DFT results

CsB12N15 in P1, #1
functional: r²SCAN
density: 2.37 g/cm3
E_hull (compound itself excluded from the hull): 16 meV/atom
cohesive energy: 6.44 eV/atom

V6Mg4N12Te in I-43m, #217
functional: HSE
theoretical minimum vertical gap between the valence and conduction bands: 2.28 eV